DFT results

We ran GGA-PBEsol on Li5AgCu (Imm2) and found that its volume is 15.3 Å³/atom.

When PtLi6 (C2/m) is calculated with PET-OMat-S (machine-learned potential), the volume is 15.9 Å³/atom.

We ran r²SCAN on FrAgSnCl2F4 (C2) and found that its volume is 25.7 Å³/atom.

We ran PET-OMAD-S (machine-learned potential) on Ba6Mo3WO18 (R3) and found that its volume is 14.4 Å³/atom.

When Mg4PtCu (I422) is calculated with GGA-PBEsol, the volume is 18.0 Å³/atom.

When Ba2CaNBi (P4/mmm) is calculated with SevenNet-0 (machine-learned potential), the volume is 32.1 Å³/atom.

When MgMn4ZnSe6 (Amm2) is calculated with SevenNet-0 (machine-learned potential), the volume is 23.9 Å³/atom.

When Sc6Sn2O (Fm-3m) is calculated with GGA-PBEsol, the volume is 19.3 Å³/atom.

We ran LDA on Sn4SeS3Te4 (Cm) (remark: doubtful: it relaxed to a cell whose proportions differ from the given one's by over 8%) and found that its volume is 26.6 Å³/atom.

When CdIn4P4Se (R3m) is calculated with PET-OMat-S (machine-learned potential), the volume is 27.1 Å³/atom.

We ran HSE on MgPbSSe (C2/m) and found that its volume is 23.3 Å³/atom.

We ran r²SCAN on Cu2SnSiF12 (P-1) and found that its volume is 11.9 Å³/atom.

When Ca2Mn2P2N (C2/m) is calculated with GGA-PBEsol, the volume is 15.1 Å³/atom.

We ran GGA-PBEsol on Sc8Fe2InGa5 (I4/mmm) and found that its volume is 17.6 Å³/atom.

We ran mBEEF on scheelite SrWO4 (I41/a) and found that its volume is 15.2 Å³/atom.

We ran GGA-PBEsol on Mn2FeAl (Fm-3m) (remark: not the ground state) and found that its volume is 12.1 Å³/atom.